First-principles data

## ZnGa2GeN4 in Pmn21, element: N
DFT (r2SCAN) results
mean screening shift of N 1s: 0.88 eV